Task: estimate the DFT-PBEsol result for Mg impurity at a Σ19 [1-10](331) symmetric tilt GB in fcc Al (Γ = 1/0.87 atoms/nm²) (remark: the same calculation in r2SCAN missed its lab check).
Answer: E<sub>seg</sub>,min (from a bulk Al substitutional site, negative if bound) -0.22 eV